## Ir (Fm-3m, #225), self-supporting film (orientation (111), thickness 1.11 nm), 5 atomic layers, with 7.8 F atoms/nm² adsorbed in an ordered layer on the top face
PBEsol on rescaled r²SCAN geometries results
remark: this method missed its lab check on elements' work functions
average work function of the top and bottom surfaces: 6.49 eV

## pseudomorphic Cu/Rh(110), 1 monolayer
r²SCAN+rVV10 results
remark: the slab's magnetism may be an artefact
WF: 4.73 eV
minimum first-layer–substrate Rh distance: 2.53 angstrom
Bader atomic charge averaged over the first layer: 0.14 e
magnitude of the Hirshfeld spin moment per top-layer atom: 0.01 μ_B
top-layer d-band center, ε_d − E_F: -2.11 eV

## initially bare CoSi2(111), ending in a Si-Co-Si trilayer, after adsorbing 12.8 H per nm², 1.10 nm² cell
rev-vdW-DF2//r²SCAN+rVV10 results
Φ: 4.82 eV
work function shift with respect to the unmodified surface: -0.48 eV

## pseudomorphic Ti on bare TiN(111), ending in Ti, 2 monolayers
r²SCAN+rVV10 results
remark: the slab's magnetism may be an artefact
WF: 4.11 eV
minimum first-layer–substrate Ti distance: 2.97 angstrom
magnitude of the Hirshfeld spin moment per top-layer atom: 1.25 μ_B
top-layer d-band center, ε_d − E_F: 1.12 eV

## adlayer of atomic O on Si-terminated PtSi(011) (axes b < a < c), 1.58 nm² cell
rev-vdW-DF2 results
remark: the surface itself rearranges; lies above a mixture of thinner and denser layers in rev-vdW-DF2
work function of the adsorbate-covered surface at 2.5 per nm²: 6.44 eV
mean Bader charge per adsorbate at 2.5 per nm²: -1.40 e

## TiN (Fm-3m, #225), freestanding nanowire (growth direction [110], diameter 0.57 nm), 8 atoms per repeat, as Ti4N4
RPBE on rescaled r²SCAN geometries results
remark: this method missed its lab check on elements' work functions; counted from a Fermi level inside its gap
work function Φ: 3.63 eV

## CH adlayer on Si-terminated NbSi2(10-12), 1.53 nm² cell
rev-vdW-DF2 results
remark: the surface itself rearranges
work function of the adsorbate-covered surface at 7.8 per nm²: 4.18 eV
mean Bader charge per adsorbate at 7.8 per nm²: -1.65 e
work function of the adsorbate-covered surface at 9.8 per nm²: 4.18 eV
mean Bader charge per adsorbate at 9.8 per nm²: -1.63 e
work function of the adsorbate-covered surface at 10.4 per nm²: 4.08 eV
mean Bader charge per adsorbate at 10.4 per nm²: -1.66 e

## F-adsorbed Mo(110) (θ = 14.3 F/nm², initially adsorbate-free surface), 0.84 nm² cell
RPBE//r²SCAN+rVV10 results
remark: r2SCAN+rVV10 missed its lab check on level shifts
Φ: 5.65 eV
work function shift with respect to the unmodified surface: 1.26 eV

## an adlayer of CH3 on Si-terminated C49-TiSi2(021) (axes a < c < b), 1.36 nm² cell
rev-vdW-DF2 results
remark: the surface itself rearranges; at best metastable in rev-vdW-DF2; may be far too high, as forms that rebuild the surface were set aside
work function of the adsorbate-covered surface at 9.6 per nm²: 3.69 eV
mean Bader charge per adsorbate at 9.6 per nm²: -0.68 e
work function of the adsorbate-covered surface at 11.1 per nm²: 3.54 eV
mean Bader charge per adsorbate at 11.1 per nm²: -0.70 e
work function of the adsorbate-covered surface at 11.8 per nm²: 3.54 eV
mean Bader charge per adsorbate at 11.8 per nm²: -0.67 e

## an adlayer of Cp on Si-terminated hexagonal MoSi2(10-11), 1.78 nm² cell
rev-vdW-DF2 results
remark: the surface itself rearranges
work function of the adsorbate-covered surface at 3.9 per nm²: 3.90 eV
mean Bader charge per adsorbate at 3.9 per nm²: -0.91 e
work function of the adsorbate-covered surface at 4.5 per nm²: 4.12 eV
mean Bader charge per adsorbate at 4.5 per nm²: -1.11 e
work function of the adsorbate-covered surface at 5.6 per nm²: 4.16 eV
mean Bader charge per adsorbate at 5.6 per nm²: -0.99 e

## CH3C adsorbed on Ni-terminated δ-Ni2Si(100) (axes b < a < c), 1.05 nm² cell
rev-vdW-DF2 results
remark: the surface itself rearranges; lies above a mixture of thinner and denser layers in rev-vdW-DF2
work function of the adsorbate-covered surface at 5.7 per nm²: 3.69 eV
mean Bader charge per adsorbate at 5.7 per nm²: -0.93 e

## pseudomorphic Cu/W(110), 1 monolayer
r²SCAN+rVV10 results
WF: 4.44 eV
minimum first-layer–substrate W distance: 2.54 angstrom
Bader atomic charge averaged over the first layer: -0.18 e
magnitude of the Hirshfeld spin moment per top-layer atom: 0.00 μ_B
top-layer d-band center, ε_d − E_F: -2.57 eV

## CN adlayer on the Si/Ti-terminated Ti5Si3(0001) surface, 1.44 nm² cell
rev-vdW-DF2 results
remark: the surface itself rearranges; at best metastable in rev-vdW-DF2
work function of the adsorbate-covered surface at 6.9 per nm²: 5.48 eV
mean Bader charge per adsorbate at 6.9 per nm²: -1.87 e
work function of the adsorbate-covered surface at 8.3 per nm²: 5.96 eV
mean Bader charge per adsorbate at 8.3 per nm²: -1.66 e

## NiAl (Pm-3m), free-standing 1.07 nm thick (111) film, 13 atomic layers, both faces Al-terminated, with 7.1 F atoms/nm² adsorbed in an ordered layer on the top face
DFT-r2SCAN results
remark: this method missed its lab check on elements' work functions
average work function of the top and bottom surfaces: 6.03 eV

## adlayer of Cp on N-terminated ε-TaN(10-11), 1.96 nm² cell
rev-vdW-DF2 results
remark: a forced packing, past saturation
work function of the adsorbate-covered surface at 4.1 per nm²: 3.68 eV
mean Bader charge per adsorbate at 4.1 per nm²: -0.66 e

## an adlayer of acac on Ru(10-11), 0.93 nm² cell, acac: acetylacetonate
rev-vdW-DF2 results
work function of the adsorbate-covered surface at 4.3 per nm²: 3.24 eV
mean Bader charge per adsorbate at 4.3 per nm²: -0.68 e